Computed values

Calculations on mercury at the indium position (next to 4 P) in In3Ga3P2As4 (No. 156) (sublattice concentration 1/9) with HSE yield a substitution energy E_sub of 1.66 eV.
Calculations on Al substituting for Zn in SrMgZn2F8 (Cmmm) (1 in 8) with MACE-MPA-0 (machine-learned potential) yield a substitution energy E_sub of -4.22 eV.
Calculations on iodine at the tellurium position in W3MoSe6Te2 (No. 8) (sublattice concentration 1/4) with rVV10 yield a substitution energy E_sub of 0.66 eV.
With GGA-PBEsol, we obtain for VMnFeAl (F-43m) a density of states within about 0.4 eV of the Fermi energy of 0.776 states/eV per atom, a spin polarization P close to the Fermi level of -57.32 % and a maximum local spin moment of 0.803 μ_B.